The (010) surface of Ga (space group Cmce) (7.7 Å film) was studied in DFT (LDA) (remark: doubtful), where its density of states within about 0.2 eV of the Fermi level equals 0.441 states/eV per atom.
The (11-20) surface of AuAg (space group R-3m) (7.3 Å film) was studied in revPBE (remark: doubtful), where its density of states within about 0.2 eV of the Fermi level equals 0.360 states/eV per atom.
Within DFT-PBEsol, nickel disilicide (NiSi₂) (space group P3̄m1, #164) is found to have a density of states within about 0.2 eV of the Fermi level of 0.289 states/eV per atom and a mean Fermi velocity of 9.671 10⁵ m/s.
The (001) surface of rock-salt ZrC (space group Fm-3m) (14.1 Å film) was studied in DFT-PBE, where its density of states within about 0.2 eV of the Fermi level equals 0.164 states/eV per atom.
Fe₅Co₄Ni (space group P4/mmm, #123) was studied in WC, where its density of states within about 0.2 eV of the Fermi level equals 0.923 states/eV per atom, its spin polarisation near the Fermi level equals -69.26 % and its largest spin moment on one atom equals 2.797 μB.
Within DFT-PBEsol, a thin film exposing the (111) face of Sc₃In (roughly 8 Å in thickness, outermost In sites occupied by Mg) is found to have a density of states within about 0.2 eV of the Fermi level of 1.728 states/eV per atom.
B31 nickel monosilicide was studied in DFT-PBEsol, where its density of states within about 0.2 eV of the Fermi level equals 0.286 states/eV per atom.
Within DFT (LDA), the (0001) surface plane of Na3As-type rubidium arsenide (space group P6₃/mmc, #194) (16.3 Å thick film) (remark: doubtful) is found to have a density of states within about 0.2 eV of the Fermi level of 0.164 states/eV per atom.